DFT results

Ge (Fd-3m) with Bi on 1.56% of the Ge sites (6.8×10²⁰ cm⁻³), periodic array of neutral dopants, at the undoped r2SCAN lattice, no spin-orbit coupling, conduction band edge taken at L
functional: r2SCAN
remark: the same calculation in HSE06 missed its lab check; the sampled k-points may miss some valleys
increase in the absorption threshold energy on adding the same number of electrons to the undoped host in jellium: 0.498 eV
Drude effective mass of the pure host with as many conduction electrons on a homogeneous positive background: 0.167 m0
unscreened ωp of the jellium-compensated pristine host at equal electron concentration: 2.38 eV

C-doped InP (F-43m, 6.1×10²⁰ cm⁻³, 3.12% of P sites substituted), periodically repeated neutral impurity, at the pure host's r2SCAN+rVV10 lattice constants, SOC not included
functional: r2SCAN
remark: the same calculation in HSE06 missed its lab check
Burstein–Moss shift ΔEBM (undoped host, rigid bands, same hole concentration): 0.324 eV
optical effective mass m*_opt (undoped host, rigid bands, same hole concentration): 0.512 m0
unscreened ħω_p (undoped host, rigid bands, same hole concentration): 1.28 eV